{"formula": "4H-silicon carbide", "sg": "P6_3mc", "case": "Mo_Si center, 4H polytype, charge +1, spin 1/2, on the quasi-cubic site of Si, about Cs symmetry", "xc": "PBEsol on HSE06 geometries", "remark": "a mean over unlike nuclei or directions", "total spin population on the C atoms [electrons]": 0.14, "total spin population on the Mo atoms [electrons]": 0.69, "total spin population on the Si atoms [electrons]": 0.17}
{"formula": "cubic carbon", "sg": "Fd-3m", "case": "nearest-neighbor V_C–Sn_C pair, charge 0, spin 1, about D3d symmetry", "xc": "DD-PBE0 on HSE06 geometries", "total spin population on the C atoms [electrons]": 1.99, "total spin population on the Sn atoms [electrons]": 0.01}